V9Zn2Si16 (P1) (far pair) was studied in optB88-vdW, where its density of states N(E) averaged over approximately EF ± 0.4 eV equals 0.468 states/eV per atom.
Ag substituting for Cu in YCu2O4 (C2/c) (1 in 8) was studied in PBEsol (remark: doubtful: it relaxed to a cell whose proportions differ from the given one's by over 8%), where its density of states N(E) averaged over approximately EF ± 0.4 eV equals 0.387 states/eV per atom, its spin polarization ratio near the Fermi energy equals 24.20 %, its total spin moment per cell equals 3.443 μ_B and its highest spin magnetic moment among all atomic sites equals 0.310 μ_B.
LaPPd (No. 194) was studied in HSE06 (remark: doubtful), where its density of states N(E) averaged over approximately EF ± 0.4 eV equals 0.215 states/eV per atom.
In substituting for Sn in Hf5SnSb2 (C2/c) (1 in 4) was studied in HSE06, where its density of states N(E) averaged over approximately EF ± 0.4 eV equals 0.516 states/eV per atom.
Within PBEsol, aluminum-site ruthenium in Al2C3Ti5 (No. 166) (1/8 substitution) is found to have a density of states N(E) averaged over approximately EF ± 0.4 eV of 0.465 states/eV per atom.
A neutral vacant selenium site (site 1 of 2) in scandium monoselenide (No. 194) (32 atoms/cell) was studied in HISS, where its density of states N(E) averaged over approximately EF ± 0.4 eV equals 0.382 states/eV per atom.
Within r2SCAN, a neutral nitrogen interstitial in Ag2Al9Ca3 (No. 12) (28 atoms/cell) is found to have a density of states N(E) averaged over approximately EF ± 0.4 eV of 0.244 states/eV per atom.
A neutral copper-on-silicon antisite defect (next to 6 Cu, 2 Hf and 1 Ti) in Cu4Hf2Si4Ti (No. 12) (33 atoms/cell) was studied in r2SCAN+rVV10, where its density of states N(E) averaged over approximately EF ± 0.4 eV equals 0.402 states/eV per atom.
A neutral vacant zinc site (5-fold site) in Au4Ba2GaZn3 (No. 115) (30 atoms/cell) was studied in r2SCAN, where its density of states N(E) averaged over approximately EF ± 0.4 eV equals 0.420 states/eV per atom.
Within LDA, oxygen-site carbon (next to 1 Ta) in Ba4CaO12Ta3 (No. 229) (with 8.33% carbon) is found to have a density of states N(E) averaged over approximately EF ± 0.4 eV of 0.298 states/eV per atom.
A neutral Sr vacancy in Sr2Pt4Zn3In (P-4m2) (30-atom cell) was studied in HSE06, where its density of states N(E) averaged over approximately EF ± 0.4 eV equals 0.267 states/eV per atom.
Zn substituting for Cu in Fr2CuF6 (Fm-3m) (1 in 4) was studied in r2SCAN+rVV10 (remark: doubtful: the cells may differ in a second way, such as a distortion that only some of them made, so their differences needn't come from the stated change), where its density of states N(E) averaged over approximately EF ± 0.4 eV equals 0.263 states/eV per atom and its spin polarization ratio near the Fermi energy equals 95.86 %.
Within r2SCAN, AgFeIr3Rh11 (No. 123) is found to have a density of states N(E) averaged over approximately EF ± 0.4 eV of 1.141 states/eV per atom, a spin polarization ratio near the Fermi energy of -0.60 % and a highest spin magnetic moment among all atomic sites of 3.432 μ_B.
Re4Ta2W (No. 12) was studied in r2SCAN, where its density of states N(E) averaged over approximately EF ± 0.4 eV equals 0.615 states/eV per atom and its ΔE_mix vs. C2/m Ta2W5 and C2/m Ta2Re5 equals -36.36 meV atom⁻¹.
A neutral Se vacancy (site 2 of 4) in TaPt3Se8 (P-3m1) (36-atom cell) was studied in r2SCAN+D3(BJ)-ATM, where its density of states N(E) averaged over approximately EF ± 0.4 eV equals 0.299 states/eV per atom.
Platinum-site zinc in La4Pt (No. 87) (1/5 substitution) was studied in optB88-vdW, where its density of states N(E) averaged over approximately EF ± 0.4 eV equals 1.396 states/eV per atom.
Within r2SCAN, hafnium-site tantalum in HfV4Zr (No. 216) (1/4 substitution) is found to have a density of states N(E) averaged over approximately EF ± 0.4 eV of 1.885 states/eV per atom.
Ge4Pt3RuSr2 (No. 115) was studied in SOGGA11, where its density of states N(E) averaged over approximately EF ± 0.4 eV equals 0.433 states/eV per atom.
Within r2SCAN, a neutral H interstitial in Ti3VGe4Si4 (C2) (36-atom cell) is found to have a density of states N(E) averaged over approximately EF ± 0.4 eV of 0.320 states/eV per atom.
Uranium-site lanthanum in AlB2-type uranium diboride (1/12 substitution) was studied in r2SCAN+SOC, where its density of states N(E) averaged over approximately EF ± 0.4 eV equals 0.995 states/eV per atom.
C5Nb2WZr2 (No. 8) was studied in r2SCAN, where its density of states N(E) averaged over approximately EF ± 0.4 eV equals 0.291 states/eV per atom.
Ge2HfNbSc2 (No. 115) was studied in PBEsol, where its density of states N(E) averaged over approximately EF ± 0.4 eV equals 0.750 states/eV per atom.
Within BEEF-vdW, La2IrRhP2O2 (P-4m2) is found to have a density of states N(E) averaged over approximately EF ± 0.4 eV of 0.462 states/eV per atom.
CuNiZn2Ge (P2/m) was studied in r2SCAN+rVV10, where its density of states N(E) averaged over approximately EF ± 0.4 eV equals 0.264 states/eV per atom.
Within r2SCAN, BaCd2Ge2Li2 (No. 166) is found to have a density of states N(E) averaged over approximately EF ± 0.4 eV of 0.209 states/eV per atom.
Al2Hf2Ni3Pd (No. 115) was studied in r2SCAN+rVV10, where its density of states N(E) averaged over approximately EF ± 0.4 eV equals 0.604 states/eV per atom.
Within PBEsol, a neutral vacant carbon site in CGe3Si3Sn (No. 25) (32 atoms/cell) is found to have a density of states N(E) averaged over approximately EF ± 0.4 eV of 0.265 states/eV per atom.
Cobalt-site palladium in CoGeMn2 (No. 216) (1/8 substitution) was studied in r2SCAN+rVV10, where its density of states N(E) averaged over approximately EF ± 0.4 eV equals 0.646 states/eV per atom, its spin polarization ratio near the Fermi energy equals -41.66 %, its total spin moment per cell equals 69.6 μ_B and its highest spin magnetic moment among all atomic sites equals 3.883 μ_B.
A neutral Cu-on-Ge antisite in Rh2CuGe (Fm-3m) (32-atom cell) was studied in TPSS, where its density of states N(E) averaged over approximately EF ± 0.4 eV equals 0.654 states/eV per atom.
Palladium-site silver (12-fold site) in NiPd2 (No. 12) (1/24 substitution) was studied in r2SCAN, where its density of states N(E) averaged over approximately EF ± 0.4 eV equals 0.823 states/eV per atom, its spin polarization ratio near the Fermi energy equals -57.01 %, its total spin moment per cell equals 18.71 μ_B and its highest spin magnetic moment among all atomic sites equals 1.153 μ_B.
Within LDA, a neutral Mg vacancy in Ca4MgSn3 (C2/c) (32-atom cell) is found to have a density of states N(E) averaged over approximately EF ± 0.4 eV of 0.688 states/eV per atom.
Within HSE06, oxygen-site selenium (site 2 of 3) in Ba6FO5 (No. 12) (1/15 substitution) is found to have a density of states N(E) averaged over approximately EF ± 0.4 eV of 0.180 states/eV per atom.